Computed values

HISS gives a regular C-C bond with added S near the interface of SiO₂ on the polar faces of 4H-SiC (model 4) (1.1 Å inside 4H-SiC from interface 1, SiO₂/4H-SiC on the (0001) Si face) (remark: one site in one model; one charge is only metastable; the defect moves or rebonds away from this site; the same calculation in HSE06 missed its lab check) a thermodynamic transition level ε(0/-1) relative to the 4H-SiC valence band maximum of 4.64 eV and a thermodynamic transition level ε(0/-2) relative to the 4H-SiC valence band maximum of 4.34 eV.
r²SCAN+rVV10 gives the reaction Zr(CH3CN)2* + 4 F* → Zr vacancy + ZrF4(CH3CN)2(g) at a top Zr atom (originally bonded to 6 F) on (100)-oriented β-ZrF₄ surface (1.54 nm² slab cell) (remark: not checked against measurements) an E_des(etch product) of 4.73 eV.
HSE06 hybrid DFT predicts that an O vacancy near the interface of HfO₂/SiO₂ on the Si(110) substrate (0.5 Å into the amorphous SiO2 from interface 1, the upper (110) face of Si against SiO2, total charge 0, reaction: Si-Si + HF → Si-F + H-Si) (remark: one path at one site in one model; not checked against measurements) has a ΔEIS vs. neutral site + HF(g) of 1.31 eV, a transition-state energy, ETS, with the bare neutral site and HF in the gas phase as the energy zero of 1.59 eV and an energy of the final state with respect to the neutral site plus free HF of -0.94 eV.
r²SCAN+rVV10 predicts that the band of the rock of CH3 bonded to Si (mixed with the bend of OH bonded to two Al; the highest in wavenumber of 3 such; 2 modes per cell) at the reacting site before the step O-SiMe3* + Al2Me6 → O-Al2Me5* + SiMe4 (earlier: SiMe3(NMe2) binds at O-H and loses NMe2 as HNMe2) on hydroxylated α-Al2O3(0001), with 15.3 bridging OH per nm² (1.4 nm² cell) (remark: not checked against measurements) has an integrated IR absorption intensity per cell, polarised along the surface normal of 14 km/mol.